| compound | space group | system | functional | remark | result |
|---|---|---|---|---|---|
| Fe3CoSi4 | R3 | +3.6% biaxial (0001) strain at constant perpendicular cell length | MACE-MPA-0 (machine-learned potential) | - | strain energy 36.08 meV/atom; mean in-plane stress σ_∥ (positive = tensile) 13.43 GPa |
| CoNi7Si2Ge2 | Pm | biaxial ε_∥ = +2%, (010) plane | PET-OMat-S (machine-learned potential) | - | strain energy 6.015 meV/atom; mean in-plane stress σ_∥ (positive = tensile) 4.065 GPa |
| ordered Sn2PbS0.5Te2.5 | P3m1 | ε_[11-20] = -3%, uniaxial | MACE-MPA-0 (machine-learned potential) | - | strain energy 3.335 meV/atom; σ_uniaxial (tensile > 0) -1.147 GPa |
| Ag6GeSO8 | I41/amd | +1.5% shear strain between [100] and [001] | DFT-PBEsol | - | strain energy 0.274 meV/atom; τ 0.434 GPa |
| Ge3Si2C | P3m1 | shear strain of +3% between the [11-20] and [0001] directions | SevenNet-0 (machine-learned potential) | doubtful: it relaxed to a cell whose proportions differ from the given one's by over 8% | strain energy 1.414 meV/atom; τ 0.864 GPa |
| Na6AsPS8 | Pm | uniaxially strained by +2% along [001], zero transverse strain | DFT-PBEsol | - | strain energy 0.649 meV/atom; σ_uniaxial (tensile > 0) 0.647 GPa |
| Sc6AsN5 | P31m | +1% biaxial (0001) strain at constant perpendicular cell length | DFT-r2SCAN | - | strain energy 2.935 meV/atom; mean in-plane stress σ_∥ (positive = tensile) 2.913 GPa |
| BaCaCdSb2 | Cmc21 | +2% uniaxial strain along [100] | PET-OMAD-S (machine-learned potential) | - | strain energy 2.279 meV/atom; σ_uniaxial (tensile > 0) 1.121 GPa |
| Mg3S2Te | P-3m1 | -3% uniaxial strain along [11-20], other dimensions held | DFT-PBEsol | - | strain energy 7.208 meV/atom; σ_uniaxial (tensile > 0) -3.985 GPa |
| UCo2Si2 | Fmmm | +1% biaxial strain in the (001) plane | MACE-MPA-0 (machine-learned potential) | - | strain energy 1.888 meV/atom; mean in-plane stress σ_∥ (positive = tensile) 2.056 GPa |
| CuNbO3 | P21/c | biaxial ε_∥ = +1.6%, (100) plane | MACE-MPA-0 (machine-learned potential) | - | strain energy 3.008 meV/atom; mean in-plane stress σ_∥ (positive = tensile) 2.565 GPa |
| Mo4AlGeC2 | P-6m2 | +2.4% biaxial strain in the (10-10) plane, other dimensions held | PET-OMat-S (machine-learned potential) | - | strain energy 18.98 meV/atom; mean in-plane stress σ_∥ (positive = tensile) 8.787 GPa |
| V3Ta5 | P4/mmm | biaxial ε_∥ = +1%, (001) plane | DFT-r2SCAN | doubtful | strain energy 2.778 meV/atom |
| Ta3N5 | Cmcm | shear strain of +4.5% between the [001] and [010] directions | DFT-PBEsol | - | strain energy 9.870 meV/atom; τ 5.512 GPa |
| SrMg2Ag4 | I4/mmm | ε_[110] = +1%, uniaxial | PET-OMat-S (machine-learned potential) | - | strain energy 0.392 meV/atom; σ_uniaxial (tensile > 0) 0.578 GPa |
| W4S4Te3Se | Cm | -2.4% uniaxial strain along [010] | r²SCAN+D3(BJ) | - | strain energy 8.031 meV/atom; σ_uniaxial (tensile > 0) -5.165 GPa |
| KNaBeGeCl6 | R3 | biaxial ε_∥ = +1%, (0001) plane | DFT-r2SCAN | - | strain energy 0.278 meV/atom; mean in-plane stress σ_∥ (positive = tensile) 0.195 GPa |
| SrTa2O6 | C2/m | +1% biaxial strain in the (100) plane | BEEF-vdW | - | strain energy 1.540 meV/atom; mean in-plane stress σ_∥ (positive = tensile) 1.824 GPa |
| HfV3O6 | R-3 | biaxial ε_∥ = -2.4%, (0001) plane | DFT-r2SCAN | - | strain energy 12.85 meV/atom; mean in-plane stress σ_∥ (positive = tensile) -7.013 GPa |
| monoclinic AlNbO4 | C2/m | shear strain of +1.5% between the [100] and [010] directions | PET-MAD-S 1.6 (machine-learned potential) | - | strain energy 0.540 meV/atom; τ 0.961 GPa |
| Mo3S4 | R-3 | -0.75% uniaxial strain along [1-100] | DFT-r2SCAN | - | strain energy 0.296 meV/atom; σ_uniaxial (tensile > 0) -0.530 GPa |
| CdGaSbS | R3m | +1.5% biaxial strain in the (11-20) plane | DFT-PBEsol | - | strain energy 3.549 meV/atom; mean in-plane stress σ_∥ (positive = tensile) 1.557 GPa |
| Ga4Al2As3Sb3 | P3m1 | +3% biaxial strain in the (0001) plane, other dimensions held | MACE-MPA-0 (machine-learned potential) | - | strain energy 17.84 meV/atom; mean in-plane stress σ_∥ (positive = tensile) 3.346 GPa |
| MnFe3Co3 | Fmm2 | ε_[010] = -1.2%, uniaxial | MEAM (force field) | - | strain energy 0.916 meV/atom; σ_uniaxial (tensile > 0) -2.083 GPa |